Simulation summary

Compound, Case, Method, Remark, Bader charge on Ir in the ground state [e], "net Bader charge of the core-ionized iridium atom, core-hole charge included [e]", Highest minus lowest initial-state Ir 4f7/2 core-level shift (CLS) among like atoms [eV]
pristine iridium (111) substrate, "surface Ir atom (bonded to H and 9 Ir, and to Si of the adsorbate; 0.2 Å above the adsorbate-free surface's top heavy atom; one of 4 alike) beside reacted Si2H6 (split into H2Si2 (on Ir) and 4 × H (on Ir)), adsorption density 0.98 nm⁻²", r2SCAN on r2SCAN+rVV10 geometries, other products may be lower, -0.41, -0.52, 0.17